Calculated properties

Ba2O2Te (C2/m) was studied in HSE06 hybrid DFT, where its theoretical lowest direct band-gap energy E_dir equals 2.431 eV and its hole effective mass m_h* harmonically averaged over directions equals 0.615 m0.
MgHg2Zn3Te6 (P3m1) (-2.4% uniaxial strain along [0001]) was studied in DD-RSH-CAM, where its theoretical lowest direct band-gap energy E_dir equals 1.452 eV.
Within MS1, B4PAsSb2 (Pmm2, orthorhombic) is found to have a theoretical lowest direct band-gap energy E_dir of 0.665 eV.
TlBiS2 (R-3m) (at 1 GPa) was studied in r²SCANh, where its theoretical lowest direct band-gap energy E_dir equals 1.002 eV. In the lab, TlBiS2 (R-3m) at ambient pressure shows a band gap of 0.4 eV.
Mg2Cd2HgTe5 (Imm2, orthorhombic) (+1.6% equibiaxial strain in (100), other strain components zero) was studied in HSE06 hybrid DFT, where its theoretical lowest direct band-gap energy E_dir equals 1.651 eV.
TiSi4C5 (P3m1, trigonal) was studied in HSE06 hybrid DFT, where its theoretical lowest direct band-gap energy E_dir equals 2.332 eV and its hole effective mass m_h* harmonically averaged over directions equals 0.681 m0.
Tl3SbSe3 (R3m, rhombohedral) (lattice parameters set to Tl3AsSe3 values) was studied in HSE06 hybrid DFT, where its theoretical lowest direct band-gap energy E_dir equals 1.044 eV.
Ca2SnSe2S (Imm2, orthorhombic) ((001)-plane biaxial strain: +2.25%) was studied in HSE06 hybrid DFT, where its theoretical lowest direct band-gap energy E_dir equals 1.899 eV.
Within evGW@r²SCAN, Na4BaP2 (R-3m, rhombohedral) is found to have a theoretical lowest direct band-gap energy E_dir of 2.053 eV.
Within HSE06 hybrid DFT, Pb6S3Se2Te (P3m1, trigonal) is found to have a theoretical lowest direct band-gap energy E_dir of 1.607 eV and a hole effective mass m_h* harmonically averaged over directions of 0.415 m0.
Ti2Ge3C5 (R3m, rhombohedral) was studied in HSE06 hybrid DFT, where its theoretical lowest direct band-gap energy E_dir equals 2.330 eV.
Within HSE06 hybrid DFT, MgHg2Zn5Se8 (P3m1, trigonal) is found to have a theoretical lowest direct band-gap energy E_dir of 1.105 eV.
Ba6ZrSe5S3 (Fmm2, orthorhombic) was studied in RS-DDH, where its theoretical lowest direct band-gap energy E_dir equals 3.368 eV.
CdSe (R3m, rhombohedral) was studied in MN12-SX, where its theoretical lowest direct band-gap energy E_dir equals 1.449 eV. Experiment gives CdSe (P63mc) a band gap of 1.7 eV (300 K).
InAl2NP2 (P3m1, trigonal) (under 8 GPa pressure) was studied in PBE0, where its theoretical lowest direct band-gap energy E_dir equals 1.768 eV.
RbMg4Sb3 (P4/mmm, tetragonal) (under 4 GPa pressure) was studied in LC-ωPBE+SOC, where its theoretical lowest direct band-gap energy E_dir equals 4.906 eV.
zinc-blende AlAs (F-43m) (+0.75% biaxial strain in the (001) plane) was studied in DD-RSH-CAM, where its theoretical lowest direct band-gap energy E_dir equals 2.733 eV. Experimentally, unstrained AlAs (zinc blende, F-43m) has a smallest direct gap of 3.03 eV (300 K).
Within DFT (PBEsol), Hg3NI3 (Pm, monoclinic) (remark: doubtful: the gap is so narrow that the bands may be crossed or inverted) is found to have a theoretical lowest direct band-gap energy E_dir of 0.027 eV.
Within DFT (PBEsol), RbPbI3 (I4/mcm, tetragonal) is found to have a theoretical lowest direct band-gap energy E_dir of 1.370 eV.
Within DFT (PBEsol), InTaF6 (R-3, rhombohedral) is found to have a theoretical lowest direct band-gap energy E_dir of 3.859 eV.
Within HSE06 hybrid DFT, InAl4PAs4 (Imm2) is found to have a theoretical lowest direct band-gap energy E_dir of 1.980 eV.
LaHI2 (P63/mmc, hexagonal) was studied in HSE12s, where its theoretical lowest direct band-gap energy E_dir equals 3.976 eV.
Within DFT-LDA, Hf2CN4 (P-3m1, trigonal) (uniaxial [0001] strain of +1%) is found to have a theoretical lowest direct band-gap energy E_dir of 2.721 eV.
Cu2ZnSnS4 (I-4) was studied in HSE06 hybrid DFT, where its theoretical lowest direct band-gap energy E_dir equals 1.434 eV.